Computed values

At the HSE level, a substitutional indium impurity at the mercury site (InHg) in triclinic HgGa₂Se₃Te in P1 (on 1 of 5 sublattice sites) (remark: doubtful: it includes the strain energy of another functional's geometry) shows a substitution energy of 0.43 eV. At the SevenNet-l3i5+D3(BJ) (machine-learned potential) level, a substitutional calcium impurity at the gallium site (CaGa) (site 1 of 2) in γ-GaSe (on 1 of 14 sublattice sites) shows a substitution energy of -1.00 eV. At the r²SCAN level, a substitutional lithium impurity at the cadmium site (LiCd) in monoclinic Ra₂CdBi₂ in C2/c (on 1 of 6 sublattice sites) shows a substitution energy of -0.23 eV. According to DFT-LDA, Fe substituting for Si in C40 CrSi2 in P6222 (1 in 18) (remark: doubtful: it includes the strain energy of another functional's geometry) has a substitution energy of 1.36 eV. At the MACE-MPA-0 (machine-learned potential) level, a substitutional nickel impurity at the silver site (NiAg) in cubic NaAg₃S₂ in Fd-3m (on 1 of 12 sublattice sites) shows a substitution energy of 0.42 eV. According to DFT-LDA, W substituting for V in wolframite-type InVO4 in P2/c (1 in 4) (remark: doubtful: it includes the strain energy of another functional's geometry) has a substitution energy of 0.07 eV. According to r²SCAN, Ni substituting for Si in ThSiSe in I4/mmm (1 in 10) (remark: doubtful) has a substitution energy of 0.83 eV. At the GGA-PBEsol level, a substitutional boron impurity at the carbon site (B_C) (site 1 of 2) in rhombohedral Ti₅V₂C₃ in R-3m (on 1 of 12 sublattice sites) (remark: doubtful: the cells may differ in a second way, such as a distortion that only some of them made, so their differences needn't come from the stated change) shows a substitution energy of 1.37 eV. At the r²SCAN level, Cu substituting for Mg (site 2 of 2) in Mg2Cd4SeTe5 in Pmm2 (1 in 4) shows a substitution energy of 2.61 eV. At the r2SCAN+SOC level, a substitutional lutetium impurity at the lanthanum site (LuLa) (15-fold site) in orthorhombic La₃Cu in Pnma (on 1 of 24 sublattice sites) (remark: doubtful: it includes the strain energy of another functional's geometry) shows a substitution energy of 0.06 eV. At the HSE level, a substitutional carbon impurity at the boron site (CB) in orthorhombic SrIr₂B₂ in Fddd (on 1 of 12 sublattice sites) shows a substitution energy of 1.74 eV. According to r2SCAN+D3(BJ), a substitutional carbon impurity at the sulfur site (CS) (site 3 of 3) in monoclinic Ta₂PdS₆ in C2/m (on 1 of 18 sublattice sites) has a substitution energy of 4.14 eV.